formula; space group; system; method; result
In3GaAsSb3; R3m, No. 160; -; PET-OMat-S (machine-learned potential); wavenumber of the lowest-lying optical phonon at the Brillouin zone centre (negative if imaginary) 25.82 cm-1
UCoAl; P-62m; +2.25% biaxial strain in the (0001) plane, other dimensions held; DFT-PBEsol; "density of states N(E) averaged over approximately E_F ± 0.2 eV 1.547 states/eV per atom; spin polarization near the Fermi level 51.66 %; highest spin magnetic moment among all atomic sites 1.120 μB; total energy per atom referenced to zero strain 14.07 meV per atom; avg. in-plane stress (+ = tension) 5.734 GPa"